Within r²SCAN+rVV10, SnLa₂CaO (space group P4/mmm) is found to have a states at Fermi level with spin-orbit coupling of 0.74 per eV per atom. Within r2SCAN, MoNiIr (space group P21/m) is found to have a states at Fermi level with spin-orbit coupling of 0.71 per eV per atom. Within r2SCAN, Sc5PdAu4 (space group P4/mmm) is found to have a states at Fermi level with spin-orbit coupling of 0.59 per eV per atom. Within r2SCAN, Hf₅YN₆ (space group C2/m) is found to have a states at Fermi level with spin-orbit coupling of 0.27 per eV per atom and a cohesive energy with spin-orbit coupling of 7.13 eV/atom. Within r2SCAN, Sn₃Hf₅Se (space group P6₃/mcm) is found to have a states at Fermi level with spin-orbit coupling of 0.33 per eV per atom. CuPt₄Y (space group F4̄3m) was studied in r2SCAN, where its states at Fermi level with spin-orbit coupling equals 0.72 per eV per atom and its cohesive energy with spin-orbit coupling equals 5.43 eV/atom. Sr2Au5Ga2 (space group P4/mmm) was studied in r2SCAN, where its states at Fermi level with spin-orbit coupling equals 0.33 per eV per atom. Within r2SCAN, Zr4AuGeC2 (space group P-6m2) is found to have a states at Fermi level with spin-orbit coupling of 0.49 per eV per atom. SnInSc₆ (space group P4/mmm) was studied in r2SCAN, where its states at Fermi level with spin-orbit coupling equals 0.68 per eV per atom. Bi8Rh8O27 (space group R3m) was studied in r2SCAN, where its states at Fermi level with spin-orbit coupling equals 0.42 per eV per atom. PuGeON (space group Pmmn) was studied in r2SCAN, where its states at Fermi level with spin-orbit coupling equals 0.51 per eV per atom. Within r2SCAN, Hf₂N₂Te (space group P3̄m1) is found to have a states at Fermi level with spin-orbit coupling of 0.09 per eV per atom. Within r2SCAN, Ir₆ZrSc (space group P4/mmm) is found to have a states at Fermi level with spin-orbit coupling of 1.00 per eV per atom and a cohesive energy with spin-orbit coupling of 6.71 eV/atom. SnZn₄Sr₂Si₃ (space group P4̄m2) was studied in r2SCAN, where its states at Fermi level with spin-orbit coupling equals 0.16 per eV per atom. IrMnAgO₆ (space group P3̄1c) was studied in r2SCAN, where its states at Fermi level with spin-orbit coupling equals 0.30 per eV per atom. Within r2SCAN, IrNi₂Nb (space group P4/mmm) is found to have a states at Fermi level with spin-orbit coupling of 0.34 per eV per atom and a cohesive energy with spin-orbit coupling of 5.86 eV/atom. Sr₆Sb₂PSe (space group P2₁/c) was studied in r²SCAN+rVV10, where its states at Fermi level with spin-orbit coupling equals 0.21 per eV per atom. Within r2SCAN, Sr6Ag3Au (space group P21/m) is found to have a states at Fermi level with spin-orbit coupling of 0.74 per eV per atom. SrRhPt2Ga4 (space group R-3m) was studied in r2SCAN, where its states at Fermi level with spin-orbit coupling equals 0.49 per eV per atom. La2SbTe (space group Pmmn) was studied in r²SCAN+rVV10, where its states at Fermi level with spin-orbit coupling equals 0.45 per eV per atom. Within r2SCAN, SnCuIrNi (space group F4̄3m) is found to have a states at Fermi level with spin-orbit coupling of 0.56 per eV per atom. AuCu3-type Tl₃Y was studied in r2SCAN, where its states at Fermi level with spin-orbit coupling equals 0.60 per eV per atom. Ag₄Sr₃Sb₄ (space group Immm) was studied in r²SCAN+rVV10, where its states at Fermi level with spin-orbit coupling equals 0.15 per eV per atom. Hf₄C₂TeSe (space group P6̄m2) was studied in r2SCAN, where its states at Fermi level with spin-orbit coupling equals 0.17 per eV per atom. AuLaAs₂ (space group P4/nmm) was studied in r2SCAN, where its states at Fermi level with spin-orbit coupling equals 0.24 per eV per atom. Within r²SCAN+rVV10, Ti₅CsTe₈ (space group C2/m) is found to have a states at Fermi level with spin-orbit coupling of 0.37 per eV per atom. GaPt₂YSi (space group P4/nmm) was studied in r2SCAN, where its states at Fermi level with spin-orbit coupling equals 0.49 per eV per atom. Pt₃RhNi₂ (space group P4/mmm) was studied in r2SCAN, where its states at Fermi level with spin-orbit coupling equals 1.06 per eV per atom and its cohesive energy with spin-orbit coupling equals 5.06 eV/atom. Ce2HfTaN5 (space group Cmc21) was studied in r2SCAN, where its states at Fermi level with spin-orbit coupling equals 0.28 per eV per atom. Ni₄Hf₃Ge₂Si₂ (space group Immm) was studied in r2SCAN, where its states at Fermi level with spin-orbit coupling equals 0.22 per eV per atom. Within r2SCAN, PtY₇S₅ (space group Cmcm) is found to have a states at Fermi level with spin-orbit coupling of 0.44 per eV per atom and a cohesive energy with spin-orbit coupling of 5.70 eV/atom. Within r²SCAN+rVV10, Cs2Hg2SnBr4 (space group I4/mmm) is found to have a states at Fermi level with spin-orbit coupling of 0.05 per eV per atom.